DFT results

Q: What does r2SCAN give for H_i defect in amorphous In-Si oxide, cation ratio In:Si = 14:1 (remark: a learned potential made the glass; not checked against measurements; the RPA puts such levels lower in energy)?
A: The standard deviation over sites of the transition level (+1/-1, counting only the hydride at -1) is 0.14 eV.